V₃W₂Mo₃(100) surface (Immm), 4.6 Å slab by PET-OMat-S (machine-learned potential) => surface energy 3.20 J/m2
PbAl₂TiO₆(001) surface (C2/c), 8.3 Å slab by DFT (PBEsol) => surface energy 1.03 J/m2
TiPt2Al (P4/mmm), (110) surface, 6.0 Å film by r2SCAN meta-GGA => surface energy 1.85 J/m2
SrLa₂(101̄1) surface (P3̄m1), 9.3 Å slab by SevenNet-0 (machine-learned potential) => surface energy 0.23 J/m2
Cu₂Al(101̄0) surface (P3̄m1), 7.1 Å slab by DFT-LDA (remark: doubtful: it includes the strain energy of another functional's geometry) => surface energy 1.63 J/m2
TiTa₂Ru₅Al₂(101) surface (P4/mmm), 12.1 Å slab by DFT (PBEsol) => surface energy 3.19 J/m2
InGa₃P₃Sb(112̄0) surface (P3m1), 10.1 Å slab by DFT (PBEsol) => surface energy 0.52 J/m2
ZrTiMo₂C₄(010) surface (C2/m), 4.6 Å slab by r2SCAN meta-GGA (remark: doubtful: it includes the strain energy of another functional's geometry) => surface energy 3.03 J/m2
ScMoC₂(112̄0) surface (P6₃/mmc), 6.2 Å slab by PET-MAD-S 1.6 (machine-learned potential) => surface energy 2.95 J/m2
rock salt scandium monoselenide(110) surface, 15.3 Å slab by DFT-LDA (remark: doubtful: it includes the strain energy of another functional's geometry) => surface energy 1.05 J/m2
Cd₃Se₂Te(010) surface (Imm2), 13.2 Å slab by bond-order (force field) => surface energy 0.71 J/m2
Hf₂IrSi₂(100) surface (P4/mbm), 6.2 Å slab by PET-MAD-S 1.6 (machine-learned potential) => surface energy 2.31 J/m2
SrPdAgAs₂(100) surface (P4/nmm), 4.4 Å slab by PET-OMat-S (machine-learned potential) => surface energy 0.61 J/m2
Ag₃AuSe₂(101̄0) surface (R32), 6.3 Å slab by PET-OMAD-S (machine-learned potential) => surface energy 0.22 J/m2
Lu2O3 (R-3c), (0001) surface, 9.8 Å film by HSE06 hybrid DFT => surface energy 1.65 J/m2
Zr₂Pd₂AlSb(110) surface (I4̄2d), 11.0 Å slab by WC (remark: doubtful: it includes the strain energy of another functional's geometry) => surface energy 1.90 J/m2